Computed values

1. Ta [Im-3m], free-standing 0.44 nm diameter [110] nanowire, 4 atoms per repeat: r2SCAN meta-GGA (remark: magnetic here, unlike the bulk, perhaps spuriously; another spin state competes) density of states at the Fermi level 0.574 states/(eV atom)
2. WC [P-6m2], self-supporting film (orientation (10-10), thickness 0.51 nm), 4 atomic planes, top and bottom surfaces differ, upper one terminated by C: r2SCAN meta-GGA (remark: magnetic here, unlike the bulk, perhaps spuriously; functionals differ widely on its moments) density of states at the Fermi level 0.588 states/(eV atom)
3. Rh [Fm-3m], self-supporting film (orientation (100), thickness 0.19 nm), thickness of 1 atomic plane: r2SCAN meta-GGA (remark: magnetic here, unlike the bulk, perhaps spuriously) density of states at the Fermi level 1.73 states/(eV atom)
4. Cu [Fm-3m], self-supporting film (orientation (111), thickness 4.95 nm), 24 ML thick: PBEsol on rescaled r2SCAN geometries density of states at the Fermi level 0.300 states/(eV atom)
5. AlCo [Pm-3m], self-supporting film (orientation (111), thickness 0.73 nm), 9-layer slab, Al-terminated on both sides: DFT (PBEsol) density of states at the Fermi level 0.469 states/(eV atom)
6. NiSi [Pnma], self-supporting film (orientation (010), thickness 0.67 nm), 4 atomic planes, ordered array of 3.5 O adatoms per nm² on the upper surface: RPBE on rescaled r2SCAN geometries density of states at the Fermi level (per atom of the conductor) 0.370 states/(eV atom)
7. Al3Ru2 [I4/mmm], randomly located oxygen interstitial defects (O_i), c = 3.0/100 per lattice site: LDA on PBEsol geometries density of states at the Fermi level 0.27 states/(eV atom)
8. Al3Sc [Pm-3m], free-standing 0.47 nm diameter [110] nanowire, 6 atoms per repeat, as Al4Sc2: r2SCAN meta-GGA (remark: another spin state competes) density of states at the Fermi level 0.679 states/(eV atom)
9. WSi2 [I4/mmm], free-standing 0.59 nm thick (101) film, 6 atomic layers, both faces Si-terminated and cut 0.99 Å above the next W layer: r2SCAN meta-GGA density of states at the Fermi level 0.701 states/(eV atom)
10. Nb [Im-3m], self-supporting film (orientation (110), thickness 3.05 nm), 13 ML thick: r2SCAN meta-GGA density of states at the Fermi level 1.40 states/(eV atom)
11. ZrAl3 [I4/mmm], atomic site-swapping disorder, Al3Zr-type structure, Bragg-Williams order parameter 0.74, 1 for perfect order and 0 for a random alloy: r2SCAN on PBEsol geometries density of states at the Fermi level 0.37 states/(eV atom), energy above the perfect crystal 0.162 eV/atom
12. AlRu [Pm-3m], unsupported Ø 0.81 nm nanowire with [111] axial orientation, made, wire stoichiometry Al10Ru10, 20 atoms in the 1D unit cell: PBEsol on rescaled r2SCAN geometries (remark: functionals differ widely on its moments) density of states at the Fermi level 0.948 states/(eV atom)
13. ZrN [Fm-3m], self-supporting film (orientation (100), thickness 1.37 nm), 6 ML thick: RPBE on rescaled r2SCAN geometries density of states at the Fermi level 0.285 states/(eV atom)
14. TiN [Fm-3m], randomly distributed H_N substitutional defects, 6% of N sites, equivalent to 2.9 per 100 total lattice sites: r2SCAN on PBEsol geometries density of states at the Fermi level 0.39 states/(eV atom)
15. W [Im-3m], unsupported Ø 0.76 nm nanowire with [100] axial orientation, made, 9 atoms in one repeat length: r2SCAN meta-GGA density of states at the Fermi level 1.26 states/(eV atom)
16. Al2Cu [I4/mcm], random distribution of aluminum vacancies, 9% of Al sites, equivalent to 6.2 per 100 total lattice sites: r2SCAN on PBEsol geometries density of states at the Fermi level 0.34 states/(eV atom)
17. amorphous phase of YSi, melt-quench model: DFT (PBEsol) (remark: a learned potential made the glass) density of states at the Fermi level 0.61 states/(eV atom), energy above the Cmcm crystal 0.283 eV/atom
18. Ag [Fm-3m], self-supporting film (orientation (110), thickness 0.73 nm), 5 ML thick: PBEsol + non-self-consistent spin-orbit coupling on rescaled r2SCAN geometries density of states at the Fermi level 0.277 states/(eV atom)
19. TiSi [Pnma], unsupported Ø 0.55 nm nanowire with [001] axial orientation, made, wire stoichiometry Ti4Si4, 8 atoms in the 1D unit cell: PBEsol on rescaled r2SCAN geometries (remark: a lower magnetic state may have been missed; the density wasn't fully converged) density of states at the Fermi level 1.23 states/(eV atom)
20. CoSi2 [Fm-3m], self-supporting film (orientation (110), thickness 3.01 nm), 16 ML thick: PBEsol on rescaled r2SCAN geometries density of states at the Fermi level 0.387 states/(eV atom)
21. AlPt [P213], self-supporting film (orientation (100), thickness 0.24 nm), 2 atomic layers, both surfaces Al/Pt-terminated and cleaved 0.92 Å above the next Al/Pt layer: RPBE on rescaled r2SCAN geometries density of states at the Fermi level 0.463 states/(eV atom)
22. Pt [Fm-3m], self-supporting film (orientation (111), thickness 2.26 nm), 10 ML thick: PBEsol + non-self-consistent spin-orbit coupling density of states at the Fermi level 1.85 states/(eV atom)
23. MoSi2 [I4/mmm], randomly distributed Ge_Si substitutional defects, 9% of Si sites, equivalent to 5.8 per 100 total lattice sites: LDA on PBEsol geometries density of states at the Fermi level 0.089 states/(eV atom)
24. AlNi [Pm-3m], randomly located hydrogen interstitial defects (H_i), c = 6.1/100 per lattice site: LDA on PBEsol geometries density of states at the Fermi level 0.34 states/(eV atom)
25. TiAl3 [I4/mmm], unsupported Ø 0.65 nm nanowire with [100] axial orientation, made, D022 structure, 8 atoms per repeat, as Al6Ti2: RPBE on rescaled r2SCAN geometries density of states at the Fermi level 0.738 states/(eV atom)
26. AlHf [Cmcm], atomic site-swapping disorder, S_LRO = 0.75, versus 1 for the ordered crystal and 0 for random site occupancy: r2SCAN on PBEsol geometries (remark: a cell changed shape, which a film might not allow) density of states at the Fermi level 0.58 states/(eV atom), energy above the perfect crystal 0.134 eV/atom
27. NbAs [I41md], self-supporting film (orientation (001), thickness 0.59 nm), asymmetric slab of 4 atomic layers, ordered O adlayer (8.3 atoms/nm²) on the Nb-terminated top surface: PBEsol on rescaled r2SCAN geometries density of states at the Fermi level (per atom of the conductor) 0.382 states/(eV atom)
28. HfN [Fm-3m], randomly distributed W_Hf substitutional defects, 6% of Hf sites, equivalent to 2.9 per 100 total lattice sites: r2SCAN on PBEsol geometries density of states at the Fermi level 0.28 states/(eV atom)
29. Mo2N [I41/amd], unsupported Ø 0.57 nm nanowire with [100] axial orientation, made, wire stoichiometry Mo6N3, 9 atoms in the 1D unit cell: RPBE on rescaled r2SCAN geometries (remark: partly reconstructed from the ideal cut) density of states at the Fermi level (broadened, with the Fermi level inside its gap) 0.0679 states/(eV atom)
30. NiSi2 [Fm-3m], self-supporting film (orientation (111), thickness 1.24 nm), atomic layers: 12, termination: Si on Ni (both surfaces), as-cut outer layer spacing: 0.78 Å, adsorbate: Cl (ordered, top surface), coverage: 8 atoms/nm²: RPBE on rescaled r2SCAN geometries density of states at the Fermi level (per atom of the conductor) 0.286 states/(eV atom)
31. amorphous phase of Rh35Si65, melt-quench model: DFT (PBEsol) (remark: a learned potential made the glass) density of states at the Fermi level 0.32 states/(eV atom)
32. Au [Fm-3m], self-supporting film (orientation (110), thickness 1.75 nm), 12 ML thick: RPBE on rescaled r2SCAN geometries density of states at the Fermi level 0.325 states/(eV atom)